Simulation summary

Sr2Sc2O5 (Pnma, #62); r²SCAN; E_form: -3.29 eV atom⁻¹
Pt4Ge (I4_1/amd, #141); r²SCAN; theoretical band gap: 0.00 eV
NaFe4In5Mo6O32 (P1); r²SCAN+U; volume: 13.3 A^3/atom
Ta6NbBi (Pmm2, #25); r²SCAN; magnetic moment per atom: 0.00 μ_B/atom
MgSiCO5 (Pmmn); r²SCAN+rVV10; theoretical minimum direct band gap: 5.24 eV
ZrTi2O5 (C2/m, #12); r²SCAN+U; maximum local moment m_max: 0.65 μ_B; magnetization: 0.00 T; ferromagnetic stabilization energy relative to the lowest competing magnetic order: -78 meV per magnetic atom
Ag2CdGePo4 (I-4, #82); r²SCAN+rVV10; volume: 34.8 A^3/atom
InTa2N2 (P-3m1, #164); r²SCAN; ρ: 12.45 g/cm^3; ΔE vs. competing phases: 350 meV/atom; cohesion energy: 6.31 eV atom⁻¹; N(E_F): 0.35 per eV per atom
YFeAl2 (Cmcm, #63); r²SCAN; G-modulus: 52 GPa; Young's modulus (Y): 129 GPa
Ni9Cu3Ge10Si2 (Pm); PBEsol; G-modulus: 50 GPa; Young's modulus (Y): 135 GPa
LiFeSe2 (P3m1), (11-20) surface; r²SCAN; γ_surf: 0.28 J m-2
Y2Fe2CoIr (C2/m); r²SCAN; volume: 16.8 A^3/atom
Co4Pd6Pt4Be (I4/mmm, #139), double counting: fixed, bands: r2scan, kelvin: 600; r²SCAN+DMFT at 600 K with a fixed double counting, paramagnetic; paramagnetic DMFT band gap: 0.0 eV; largest long-lived local moment along one axis in paramagnetic DMFT: 0.94 μ_B; largest DMFT instantaneous on-site magnetic moment (z component): 1.69 μ_B
CoAu2Mo2Te5 (P21/m); r²SCAN+rVV10; E_form: -0.08 eV atom⁻¹
Mn2InC (P63/mmc); r²SCAN; maximum local moment m_max: 2.45 μ_B; magnetization: 0.00 T; absolute DOS spin polarization at E_F: 0.00 %; ferromagnetic stabilization energy relative to the lowest competing magnetic order: -29 meV per magnetic atom
Ni3Hg2S2 (R-3m, #166); r²SCAN; volume: 16.6 A^3/atom
Nb5Pd (Cmmm, #65), no spin; r²SCAN; ρ: 9.08 g/cm^3; cohesion energy: 6.15 eV atom⁻¹; N(E_F): 1.081 per eV per atom
Ta2CoB2 (011) (Immm, #71); r²SCAN; E_vac − E_F: 3.82 eV
La4SbO4I (Cmmm); r²SCAN+D4; theoretical band gap: 1.93 eV
ScHf3N5 (Cmcm), no spin; r²SCAN; volume: 12.0 A^3/atom
Ni3SnO5 (Pm, #6); r²SCAN+U+rVV10; theoretical band gap: 0.73 eV
MnPdGe (Pnma, #62); r²SCAN; energy of the lowest non-altermagnetic order relative to the lowest altermagnetic order: -48.7 meV per magnetic atom
BaWF8 (P2_1/c, #14); r²SCAN; volume: 14.9 A^3/atom
SrNb2O5 (R3m); r²SCAN; ρ: 5.85 g/cm^3; ΔE vs. competing phases: 58 meV/atom; cohesion energy: 6.58 eV atom⁻¹; N(E_F): 0.26 per eV per atom
W5Si2 (P4/mmm, #123); r²SCAN; volume: 16.0 A^3/atom
Bi2Ni2S5 (C2/m, #12); r²SCAN+rVV10; magnetic moment per atom: 0.00 μ_B/atom
PtRh2Se5 (P2_1/c, #14); r²SCAN+rVV10; E_form: -0.39 eV atom⁻¹
SrRh2Se4 (P-6, #174); r²SCAN; E_form: -0.94 eV atom⁻¹
Ti7MnAl24 (Pm-3m, #221); r²SCAN; G-modulus: 78 GPa; Young's modulus (Y): 190 GPa
ZnSnSb2 (P3m1, #156); r²SCAN+rVV10; volume: 28.2 A^3/atom
Ni2Pd4CuAu (P4/mmm, #123); r²SCAN; theoretical band gap: 0.00 eV
NaAgSiF6 (C2/m, #12); r²SCAN; magnetic moment per atom: 0.00 μ_B/atom